First-principles data

We ran r2SCAN on HSE06 geometries on an Ir interstitial in 4H-SiC (4H polytype, q = 0, S = 1/2, ~C1) and found that its sum of C atomic spin populations is 0.57 electrons, its sum of Ir atomic spin populations is 0.24 electrons and its sum of Si atomic spin populations is 0.20 electrons.